HSE06 run on AlN (aluminium nitride), defect pair of a Si atom occupying an Al lattice site and an Al vacancy, charge +1, spin 3/2, about C1 symmetry, nucleus: N with 3 Al at 1.87 to 1.89 Å, with the most spin (remark: the ground state is unsure) finished: ¹⁴N Fermi contact hyperfine constant = 9.20 MHz, ¹⁴N anisotropic hyperfine constant b (A∥ = a + 2b) = 12.5 MHz, ¹⁴N NQCC = 5.64 MHz, asymmetry parameter of the electric-field-gradient (EFG) tensor = 0.02, atomic spin population (Voronoi partitioning) = 0.844 electrons, s-projected spin magnetization within the atom's PAW sphere = 0.020 electrons
HSE06 run on BN (F-43m), vacancy of B next to interstitial H, charge +1, spin 3/2, about C3v symmetry, nucleus: N with 1 H at 1.03 Å and 3 B at 1.56 Å, 2.78 Å from the atom with the most spin (remark: a state with opposed spins is lower; not HSE06's ground state) finished: ¹⁴N Fermi contact hyperfine constant = 1.52 MHz, ¹⁴N anisotropic hyperfine constant b (A∥ = a + 2b) = 1.53 MHz, ¹⁴N NQCC = 1.72 MHz, asymmetry parameter of the electric-field-gradient (EFG) tensor = 0.00, atomic spin population (Voronoi partitioning) = 0.067 electrons, s-projected spin magnetization within the atom's PAW sphere = 0.003 electrons
DD-PBE0 on HSE06 geometries run on GaN (gallium mononitride), defect pair of a B atom occupying a Ga lattice site and a Fe atom occupying a Ga lattice site, charge 0, spin 5/2, about C1 symmetry, nucleus: N with 3 Ga at 1.95 Å and 1 Fe at 1.96 Å, 1.96 Å from the atom with the most spin finished: ¹⁴N Fermi contact hyperfine constant = 5.16 MHz, ¹⁴N anisotropic hyperfine constant b (A∥ = a + 2b) = 1.03 MHz, ¹⁴N NQCC = -0.77 MHz, atomic spin population (Voronoi partitioning) = 0.182 electrons
DD-PBE0 on HSE06 geometries run on beta-trisilicon tetranitride (#176), defect pair of a B atom occupying a Si lattice site and a Mg atom occupying a Si lattice site, charge 0, spin 1/2, about C1 symmetry, nucleus: N with 2 Si at 1.63 to 1.66 Å and 1 Mg at 1.95 Å, 2.63 Å from the atom with the most spin finished: ¹⁴N Fermi contact hyperfine constant = 4.74 MHz, ¹⁴N anisotropic hyperfine constant b (A∥ = a + 2b) = 2.44 MHz, ¹⁴N NQCC = 1.36 MHz, atomic spin population (Voronoi partitioning) = 0.043 electrons